Calculated properties

dissociative electron attachment to gas-phase BrO2 yielding O⁻ and BrO was studied in CCSD(T)//ωB97X-D3(BJ) (remark: not checked against measurements), where its thermochemical threshold energy at 0 K equals 0.70 eV.
Within PBEsol ΔSCF on r2SCAN geometries, Au_Zn in OZn (charge +1, atom: O with 3 Zn at 2.00 to 2.08 Å and 1 Au at 2.06 Å, 2.1 Å from the defect) (remark: such values missed their lab check; less sure, as charge may have moved towards the hole) is found to have a core-level O 1s binding-energy shift (relative to the perfect crystal) of 0.74 eV.
Within transition-state theory on optB88-vdW//r2SCAN+rVV10, MoO2Br2 adsorbed on methylated amorphous SiO2 with 2.8 Si-CH3/nm² and 1.4 OH/nm² (model of SiOCH) (1.45 nm² cell, gas at 10 Pa) (remark: not checked against measurements; one patch of a glass that a learned potential made; the slab may have a lower form) is found to have a log10 of the equilibrium fractional coverage by the intact molecule, ignoring reactions (250 °C) of -6.2.
Within r2SCAN, Mo_Si substitutional defect at the coincidence-site interface of tetragonal-phase MoSi2(110) and N-terminated WC-structured TaN(0001) (most stable site, one antisite atom per 0.71 nm², matched at 4:9 surface cells, rotated by 0.1°, TaN strained by 2.8% and 2.5%) (remark: an idealized interface, with no sites tried inside the TaN) is found to have a shortest Mo-N distance from the antisite atom of 1.92 Å, a shortest Mo-Mo distance from the antisite atom of 2.62 Å, a Bader charge of the Mo antisite atom of 1.43 e, a Hirshfeld magnetic moment of the Mo antisite atom of 0.00 μB and a Voronoi volume of the Mo antisite atom of 14.1 Å³.
A Zn atom (bonded to 4 O; 3.50 Å from the defect) at an O vacancy holding two H (charge +2; as one H on metal and a hydroxyl; the missing O was bonded to 2 In and 2 Zn; nearest metals Zn at 1.9 Å, In at 2.0 Å, In at 2.3 Å, Zn at 3.0 Å and Zn at 3.5 Å) in a-In-Zn-O (cation ratio In:Zn = 1:2) was studied in LAK on r2SCAN geometries (remark: such values missed their lab check; a learned potential made the glass), where its quadrupole coupling C_Q of ⁶⁷Zn equals 29.3 MHz.
Within PBEsol, Be_Al in B2 AlRu (remark: not checked against measurements) is found to have a change in formation energy at a hydrostatic volume change of -1.5% of -97 meV, a change in formation energy at a hydrostatic volume change of +1.5% of 92 meV, a change in formation energy at -2% biaxial strain in the (001) plane of -151 meV, a change in formation energy at +2% biaxial strain in the (001) plane of 114 meV, a change in formation energy at -1% strain under uniaxial stress along [100] of -24 meV and a change in formation energy at +1% strain under uniaxial stress along [100] of 21 meV.
Within HSE06 on r2SCAN geometries, an O atom (bonded to 3 In and 1 Zn; 2.82 Å from the defect) at an O vacancy holding two H (charge +2; as one H on metal and a hydroxyl; the missing O was bonded to 2 In and 2 Zn; nearest metals In at 2.0 Å, Zn at 2.2 Å, In at 2.4 Å, Zn at 2.7 Å and Zn at 3.1 Å) in In-Ga-Zn oxide (amorphous, 3:1:1 metal atomic ratio) (remark: such values missed their lab check; a learned potential made the glass) is found to have a quadrupole coupling C_Q of ¹⁷O of 2.64 MHz.
A Ga atom (neighbours O at 1.81, 1.84 and 1.86 Å; nearest metal Ga at 2.84 Å; 1.73 Å from the defect) with the most spin in its sphere at an O vacancy (charge +1; the missing O was bonded to 3 Ga; nearest metals Ga at 1.7 Å, Ga at 1.7 Å, Ga at 1.9 Å, Ga at 3.2 Å and Zn at 3.3 Å) in a-Ga-Zn-O (cation ratio Ga:Zn = 5:1) was studied in LAK on r2SCAN geometries (remark: a learned potential made the glass; this form is never the stable one in HSE06), where its net s spin on the atom (in its PAW sphere) equals 0.090 electrons, its net p spin on the atom (in its PAW sphere) equals 0.098 electrons and its net d spin on the atom (in its PAW sphere) equals 0.008 electrons.
Within r2SCAN+rVV10, a shorted metal-ferroelectric-metal structure of Pca2_1 HfO2(111) with N-terminated WN(0001) as top and bottom electrodes (6 cation planes thick, NiAs-type WN strained to fit the film, abrupt single-domain model, polarization counted from cubic fluorite) (remark: this method missed its lab check; the electrode is strained by up to 5.0%; an electrode reconstructed; includes any change in the interface's bonding) is found to have a change in the electron barrier on polarization switching (pointing away from the electrode minus toward it) of -0.86 eV, a change in the electron barrier on polarization switching (pointing away from the electrode minus toward it, scaled to a thick film) of -0.66 eV and an effective screening length of -0.092 Å.
Within r2SCAN, the V_O–V_O pair in monoclinic HfO2 (charge -2, on the O site with 4 Hf at 2.14 to 2.25 Å) (remark: the ground state's spin is unsure; the vacancy's electrons may be shared out unevenly) is found to have a Bader charge of Hf (mean over 2 atoms 1.6 Å from the defect's centre) of 1.77 e, a Bader charge of O (mean over 2 atoms 2.8 Å from the defect's centre) of -1.31 e, a Bader charge of Hf (mean over 2 atoms 2.8 Å from the defect's centre) of 1.94 e, a Bader charge of O (mean over 2 atoms 2.9 Å from the defect's centre) of -1.37 e, a Bader charge of O (mean over 2 atoms 3.0 Å from the defect's centre) of -1.36 e and a Bader charge of Hf (mean over 2 atoms 3.3 Å from the defect's centre) of 2.40 e.
Within ωB97X-D3(BJ), gaseous CH3CF3⁺ (doublet, cation of: 1,1,1-trifluoroethane) is found to have a zero-point energy of 1.345 eV, a lowest harmonic wavenumber of 170 cm-1 and a highest harmonic wavenumber of 3251 cm-1.
Ru_i in α-As2Te3 (space group C2/m) was studied in DD-RSH-CAM (remark: a lower state may be missing; a further charge may be stable; this method missed its lab check), where its highest stable charge equals 2 e and its lowest stable charge equals 0.00 e.
Within LAK + Landauer transport, Cu at the Σ11 [1-10] symmetric tilt grain boundary with (113) boundary plane in fcc Ir (substituting for Ir, 8.16 solute atoms per nm²) (remark: the same calculation in r2SCAN missed its lab check on pure metals' clean boundaries; may not be converged) is found to have a specific resistance added to the clean boundary's of 0.268 fΩ m², a specific resistance of 0.566 fΩ m², a mean electron reflection probability of 53.1 % and a Landauer conductance per area of 0.9388 ×10¹⁵ S/m².
Within LC-ωPBE-D3(BJ)/SMD//B3LYP-D4, SiH3–SnH3 + H2O (aqueous Si–Sn cleavage, SiGeSn cluster model) (3 further explicit waters, in pure water, direct path with no adduct) (remark: this method missed its lab check; the change with temperature is unreliable) is found to have a log10 of the Eyring rate per bond in s⁻¹ (80 °C, in pure water) of -1.8 and a log10 of the Eyring rate per bond in s⁻¹ (160 °C, in pure water) of -0.2.
Within RPBE ΔSCF on r2SCAN+rVV10 geometries, a surface Cu atom (bonded to 9 Cu, and to C of the adsorbate; 0.1 Å above the adsorbate-free surface's top heavy atom; one of 2 alike) beside intact adsorbed tricarbonyl(1,3-cyclohexadiene)ruthenium on clean Cu(111) surface (coverage 1.14 per nm²) (remark: its lab check passed, but had no case like this; at best metastable, as a reacted form is lower) is found to have a core-level Cu 2p3/2 binding energy (from the Fermi level, calibrated to one measured line) of 933.27 eV and a core-level Cu 2p3/2 binding-energy shift (relative to the substrate's own line) of 0.46 eV.
Within B2GP-PLYP-D3(BJ)//ωB97X-D3(BJ), the gas-phase dissociative ionization e⁻ + AlMe2(OH) → AlMe(OH)⁺ + CH3 + 2 e⁻ (remark: not checked against measurements) is found to have a thermochemical threshold energy at 0 K of 10.00 eV.